First-principles data

Compound	Space group	System	Theory	Result
Ta3B2 (tantalum boride)	P4/mbm	(211) facet	r2SCAN	work function φ 4.06 eV
AgHgS	C2/m	-	DD-r2SCANH with spin-orbit coupling	energy by which the lowest direct gap exceeds the band gap with the DD-r2SCANH functional 0.17 eV
VRuP2 (vanadium ruthenium phosphide)	Pmc2_1	-	r2SCAN	atomic volume 13.4 Å³/atom
AsInTe2	R-3m	-	r2SCAN+rVV10	heat of formation -0.10 eV/atom
WRu2Be intermetallic	Fm-3m	-	r2SCAN	heat of formation -0.24 eV/atom
Ti4VGe3 (titanium vanadium germanide)	I4/mcm	-	r2SCAN	maximum local magnetic moment 0.90 Bohr magnetons; J_s 0.00 T; magnitude of the spin polarisation P at the Fermi energy 0.00 %; energy gain of the FM state over the most stable alternative spin configuration -27 meV per magnetic atom
Ga3AlP4 (gallium aluminum phosphide)	I-42m	Ni at an interstitial site	r2SCAN, against HSE06's band edges	donor CTL below the CB minimum 1.76 eV; depth ΔE of the deepest defect level from the closer of E_c and E_v 0.52 eV
Mg2Pd3Au	Cmmm	-	r2SCAN+rVV10	atomic volume 15.6 Å³/atom
Ra3Al5 intermetallic	P6_3/mmc	-	r2SCAN	atomic volume 32.1 Å³/atom
LiGaI3 (lithium gallium iodide)	P2_1/m	-	r2SCAN+rVV10	compression modulus 15 GPa
Chevrel-phase Mo3Te4	-	(01-12) facet	RPBE	specific surface energy 0.20 J m⁻²
K2SnS2 (potassium tin sulfide)	P2_1/c	-	HSE06	computed E_g 2.86 eV
TaWRe2 intermetallic	Fm-3m	-	r2SCAN	G 161 GPa; tensile modulus 415 GPa
LiBa2ScO4 (lithium barium scandium oxide)	P4/mmm	-	HSE06	computed minimum direct band gap 3.25 eV; computed band gap with SOC 3.12 eV
K5BaTaP4 (potassium barium tantalum phosphide)	Cc	-	HSE06	magnetization M 0.00 μB/atom
F3HIn4O9Si2	Pc	-	r2SCAN	mass density 5.29 g/cm^3; formation energy with respect to competing phases 42 meV per atom; E_coh per atom 4.94 eV/atom